First-principles data

EtOH adsorbed on α-cristobalite SiO2(101) with 4.9 F per nm² (adsorbed as the whole molecule, 0.61 per square nanometre) was studied in HSE06-D3//r2SCAN+rVV10 (remark: not checked against measurements), where its adsorption energy (negative if bound) equals -0.43 eV.
Within HSE06 on r2SCAN geometries, an O atom (neighbours Zn at 1.90 Å (which has 3 O), Zn at 1.97 Å (4 O), Zn at 2.01 Å (4 O), Zn at 2.04 Å (3 O); 2.48 Å from the defect) at an O vacancy (charge +1; the missing O was bonded to 4 Zn; nearest metals Zn at 1.7 Å, Zn at 1.7 Å, Zn at 2.2 Å, Zn at 3.2 Å and Zn at 3.3 Å) in a-Ga-Zn-O (cation ratio Ga:Zn = 1:2) (remark: a learned potential made the glass; the structure isn't a minimum in HSE06; this form is never the stable one in HSE06) is found to have a net s spin on the atom (in its PAW sphere) of 0.005 electrons and a net p spin on the atom (in its PAW sphere) of 0.048 electrons.
a free-standing (10-11) film of 6 cation layers cut from hexagonal (P-3m1) La2O3 (indices defined for lattice constants 3.9, 3.9, 6.1 Å, nothing adsorbed) was studied in PBEsol on r2SCAN+rVV10 geometries (remark: not checked against measurements), where its surface energy (mean of both faces) equals 1.19 J/m2, its energy relative to the bulk hexagonal (P-3m1) phase equals 339.8 meV per cation and its magnitude of the difference between its faces' vacuum levels equals 0.01 eV.
Co_2 cluster on the clean W-terminated WC(0001) surface (best structure from the search, no reaction with the substrate) was studied in r2SCAN+rVV10 (remark: this method missed its lab check; the reference is hcp Co, though this method puts fcc lower), where its energy per atom relative to the bulk metal equals 0.53 eV.